Computed values

* ZrTiPbN2 (Cmcm), on the lattice of ZrTiPbO2: PBEsol mean nearest-neighbour (NN) spacing 2.223 Å, mean bond length between the N site and its 4 nearest neighbours 2.013 Å
* Hg3SSe2 (No. 44), same cell size and shape as Cd3SSe2: r2SCAN mean nearest-neighbour (NN) spacing 2.582 Å, mean bond length between the Hg site and its 4 nearest neighbours 2.620 Å
* PdAuZn (No. 8), -2.25% biaxial strain in (001), no Poisson relaxation: r2SCAN mean nearest-neighbour (NN) spacing 2.626 Å, shortest bond length from Zn to its first coordination sphere 2.587 Å, longest center-to-vertex distance in the Zn coordination polyhedron 2.962 Å
* Ba2MnH7 (No. 8), same cell size and shape as Ba2ReH7: PBEsol mean nearest-neighbour (NN) spacing 1.806 Å, mean bond length between the Mn site and its 7 nearest neighbours 1.632 Å